crystal	space group	case	theory	result	experiment
Os2ScSi2	I4/mmm	-	r²SCAN	density 10.08 g/cm³; energy above competing phases 48 meV/atom; cohesive energy 6.55 eV/atom; states at Fermi level 0.58 per eV per atom	-
Mn8Ge	I4/mmm	-	r²SCAN	density 6.60 g/cm³; energy above competing phases 31 meV/atom; cohesive energy 3.34 eV/atom; states at Fermi level 0.56 per eV per atom	-
Al2GeN4Zn	I-42m	-	r²SCAN	density 4.74 g/cm³; energy above competing phases 9 meV/atom; cohesive energy 4.94 eV/atom	-
S2Zr9	I41/amd	-	r²SCAN	density 6.35 g/cm³; energy above competing phases -6 meV/atom; cohesive energy 5.88 eV/atom; states at Fermi level 0.93 per eV per atom	-
ZnCr2F12	P-1	-	r²SCAN+rVV10	density 3.76 g/cm³; energy above competing phases -3 meV/atom; cohesive energy 3.77 eV/atom	-
SSb2Te2	R-3m	-	r²SCAN+rVV10	density 5.88 g/cm³; energy above competing phases 2 meV/atom; cohesive energy 2.92 eV/atom	-
Rb2Rh3Te6	C2/m	-	rev-vdW-DF2	density 6.01 g/cm³; energy above competing phases 40 meV/atom; states at Fermi level 0.40 per eV per atom	-
Cl2Ni7O18Te6	R-3	-	r²SCAN+U	density 5.22 g/cm³; energy above competing phases -2 meV/atom	-
N8Si6Sr	Imm2	-	r²SCAN	density 3.47 g/cm³; energy above competing phases -4 meV/atom; cohesive energy 5.84 eV/atom	-
C40 CrSi2	P6222	-	r²SCAN	density 5.17 g/cm³; energy above competing phases 21 meV/atom; cohesive energy 4.52 eV/atom	density 4.93 g/cm³ (298 K, experimental, not X-ray density)
Li8MnO6	R-3	-	r²SCAN	density 2.89 g/cm³; energy above competing phases 31 meV/atom; cohesive energy 4.25 eV/atom	-
Te3V2	R-3c	-	r²SCAN+rVV10	density 6.50 g/cm³; energy above competing phases 29 meV/atom; cohesive energy 4.03 eV/atom; states at Fermi level 0.72 per eV per atom	-
Ga	Fm-3m	without spin polarization	r²SCAN	density 6.47 g/cm³; cohesive energy 2.70 eV/atom; states at Fermi level 0.40 per eV per atom	Ga (Cmce): cohesive energy 277 kJ/mol (heat of sublimation); Ga (alpha (A11), Cmce): density 5.91 g/cm³
AlNiY	P-62m	-	r²SCAN	density 5.35 g/cm³; energy above competing phases 8 meV/atom; cohesive energy 4.71 eV/atom; states at Fermi level 0.78 per eV per atom	-
henmilite (B2Ca2CuH12O12)	P-1	-	r²SCAN+rVV10	density 2.59 g/cm³; energy above competing phases 8 meV/atom; cohesive energy 4.56 eV/atom	density 2.53 g/cm³ (henmilite)
CuF12Sb2	P-1	-	r²SCAN+rVV10	density 4.65 g/cm³; energy above competing phases -24 meV/atom; cohesive energy 3.68 eV/atom	-
Al2CaS2Se2	Cccm	-	r²SCAN	density 3.16 g/cm³; energy above competing phases 15 meV/atom; cohesive energy 4.40 eV/atom	-
tsumoite (BiTe)	-	-	r²SCAN+rVV10	density 8.00 g/cm³; energy above competing phases 4 meV/atom; cohesive energy 2.75 eV/atom; states at Fermi level 0.02 per eV per atom	density 8.16 g/cm³ (tsumoite, hexagonal)
Sr2RhO4	I4/mmm	-	r²SCAN	density 5.94 g/cm³; energy above competing phases 12 meV/atom; cohesive energy 5.12 eV/atom; states at Fermi level 0.30 per eV per atom	-
Nb2OsTc	Fm-3m	-	revTPSS	density 12.48 g/cm³; states at Fermi level 0.75 per eV per atom	-
CoFeLa	Imma	-	r²SCAN	density 8.11 g/cm³; energy above competing phases 289 meV/atom; cohesive energy 4.30 eV/atom; states at Fermi level 0.78 per eV per atom	-
HfTaRe	Imma	-	r²SCAN	density 16.39 g/cm³; energy above competing phases -40 meV/atom; cohesive energy 7.68 eV/atom; states at Fermi level 0.39 per eV per atom	-
CuInSiTe4	I-4	-	r²SCAN+rVV10	density 5.51 g/cm³; energy above competing phases 18 meV/atom; cohesive energy 3.31 eV/atom	-
Ag10Al2Sr	Fmmm	-	r²SCAN	density 8.29 g/cm³; energy above competing phases 17 meV/atom; cohesive energy 3.01 eV/atom; states at Fermi level 0.27 per eV per atom	-
Rb2Mg(H2P2O7)2·2H2O	P-1	-	r²SCAN+rVV10	density 2.72 g/cm³; energy above competing phases -3 meV/atom; cohesive energy 4.66 eV/atom	-
PuTl7	Fm-3m	-	r²SCAN	density 12.10 g/cm³; energy above competing phases 24 meV/atom; cohesive energy 2.31 eV/atom; states at Fermi level 0.84 per eV per atom	-
rhombohedral In2O3	-	-	r²SCAN+rVV10	density 7.29 g/cm³; energy above competing phases 16 meV/atom; cohesive energy 4.66 eV/atom	density 7.311 g/cm³ (hexagonal); In2O3 (cubic, Ia-3): cohesive energy 4.4626 eV per atom (0 K)
Ga2Se2Te	I41md	-	r²SCAN	density 4.84 g/cm³; energy above competing phases -18 meV/atom; cohesive energy 3.22 eV/atom	-
LuO9P3	Cc	-	r²SCAN+rVV10	density 3.78 g/cm³; energy above competing phases 13 meV/atom; cohesive energy 5.85 eV/atom	-
F5FeLi2	C2/c	-	r²SCAN+U	density 3.27 g/cm³; energy above competing phases 8 meV/atom	-
SSeZr	P21/m	-	r²SCAN+rVV10	density 4.58 g/cm³; energy above competing phases 2 meV/atom; cohesive energy 5.58 eV/atom	-
La3YO6	R-3	-	r²SCAN	density 5.71 g/cm³; energy above competing phases 4 meV/atom; cohesive energy 7.02 eV/atom	-